At the RPBE ΔSCF on r2SCAN+rVV10 geometries level, a Si atom (in CH3Si; bonded to C, and to 2 Ru and Al of the surface) of reacted SiMeCl3 (split into CH3Si (on Al and Ru) and 3 × Cl (on Al and Ru)) on RuAl(110) (clean surface) (adsorbed at a surface density of 1.00 × 10¹⁴ per cm²) (remark: not checked against measurements; other products may be lower) shows a core-level Si 2p3/2 binding-energy shift (relative to Si bonded to C and 3 Cl in gaseous SiMeCl3, after adding the adsorbate-free surface's work function) of -4.87 eV.
According to r2SCAN ΔSCF on r2SCAN+rVV10 geometries, a Si atom (bonded to 4 Mo of the surface) of reacted SiH2I2 (split into Si (on Mo), 2 × H (on Mo) and 2 × I (on Mo)) on pristine Mo(110) (adsorbed at a surface density of 0.89 × 10¹⁴ per cm²) (remark: not checked against measurements; other products may be lower) has an E_B(Si 2p3/2) + Φ(adsorbate-free surface) − E_B(Si 2p3/2, Si bonded to 2 H and 2 I in SiH2I2 gas) of -5.28 eV, an initial-state contribution to the Si 2p3/2 core-level shift relative to Si bonded to 2 H and 2 I in gas-phase SiH2I2, after adding the work function of the adsorbate-free surface of -1.84 eV and a final-state (screening) part of the Si 2p3/2 shift (relative to Si bonded to 2 H and 2 I in gaseous SiH2I2, after adding the adsorbate-free surface's work function) of -3.44 eV.
At the r2SCAN ΔSCF on r2SCAN+rVV10 geometries level, a Si atom (in C4H12NO3Si; bonded to N and 2 C, and to O of the surface) of the adsorbed product of the step O-SiMe2(NMe2)* + O3 → O-SiMe2(NMeCH2-OOOH)* (earlier: SiMe2(NMe2)2 binds at O-H and loses NMe2 as HNMe2) on α-cristobalite SiO2(101) slab with single (Q3) silanols at a coverage of 4.9 nm⁻² (adsorbed at a surface density of 0.61 × 10¹⁴ per cm²) (remark: not checked against measurements; the product may have lower forms) shows a change in Si 2p3/2 binding energy from that of Si bonded to 2 N and 2 C in bis(dimethylamino)dimethylsilane (BDMADMS) vapour of 1.20 eV, an initial-state part of the Si 2p3/2 shift (relative to Si bonded to 2 N and 2 C in gaseous SiMe2(NMe2)2) of 1.64 eV and a final-state (screening) part of the Si 2p3/2 shift (relative to Si bonded to 2 N and 2 C in gaseous SiMe2(NMe2)2) of -0.44 eV.
According to PBEsol ΔSCF on r2SCAN+rVV10 geometries, a Si atom (in C2H6ClSi; bonded to 2 C and Cl, and to N of the surface) of reacted SiMe3Cl (split into C2H6ClSi (on Ga and N) and CH3 (on Ga)) on GaN(10-10) (clean surface) (adsorbed at a surface density of 1.01 × 10¹⁴ per cm²) (remark: not checked against measurements; other products may be lower) has a core-level shift (CLS) of Si 2p3/2 relative to the Si atom with 3 C and one Cl as nearest neighbors in the free Me3SiCl molecule of -0.21 eV.
At the RPBE ΔSCF on r2SCAN+rVV10 geometries level, a Si atom (in C3H9Si; bonded to 3 C, and to Ir of the surface) of reacted SiMe3Cl (split into C3H9Si (on Ir) and Cl (on Ir)) on pristine Ir(111) (adsorbed at a surface density of 0.98 × 10¹⁴ per cm²) (remark: not checked against measurements; other products may be lower) shows a binding-energy shift ΔE_B of the Si 2p3/2 level from that of Si bound to 3 C and Cl in gaseous (CH3)3SiCl after addition of the adsorbate-free surface's work function φ of -2.54 eV.
At the r2SCAN ΔSCF on r2SCAN+rVV10 geometries level, a Si atom (in C3H9Si; bonded to 3 C, and to Pd of the surface) of the adsorbed product of the step SiMe3(NMe2) → SiMe3* + NMe2* on bare Pd(111) (coverage 0.95 per nm²) (remark: not checked against measurements; the product may have lower forms) shows a core-level Si 2p3/2 binding-energy shift (relative to Si bonded to N and 3 C in gaseous SiMe3(NMe2), after adding the adsorbate-free surface's work function) of -1.32 eV, an initial-state part of the Si 2p3/2 shift (relative to Si bonded to N and 3 C in gaseous SiMe3(NMe2), after adding the adsorbate-free surface's work function) of 1.34 eV and a final-state (screening) part of the Si 2p3/2 shift (relative to Si bonded to N and 3 C in gaseous SiMe3(NMe2), after adding the adsorbate-free surface's work function) of -2.66 eV.
According to HSE06 ΔSCF on r2SCAN+rVV10 geometries, a Si atom (in Cl2HSi; bonded to H and 2 Cl, and to Si of the surface) of the adsorbed product of the step Si-H* + SiHCl3 → Si-SiHCl2* + HCl on Si(100)-(2×1), with one H on each dimer atom (coverage 0.85 per nm²) (remark: not checked against measurements; the product may have lower forms) has a Si 2p3/2 XPS peak shift on the binding-energy scale (zero at Si bonded to H and 3 Cl in gas-phase SiHCl3) of -3.14 eV.
At the PBEsol ΔSCF on r2SCAN+rVV10 geometries level, a Si atom (bonded to 3 H and N) of intact adsorbed SiH3(NiPr2) on amorphous HfO2 with 6.7 OH per nm² (coverage 0.84 per nm²) (remark: not checked against measurements; one small patch, and a learned potential made the glass) shows a Si 2p3/2 core-electron binding energy shift (ΔCEBE) relative to Si attached to 3 H and N in an isolated SiH3(NiPr2) molecule of -0.87 eV.